First-principles data

SnSi5GeC5 in #6 by DFT-PBEsol (remark: doubtful: it includes the strain energy of another functional's geometry) => alloy formation enthalpy from the Pm parent compounds SnSi5Ge6 and SnSi5C6 231.9 meV per atom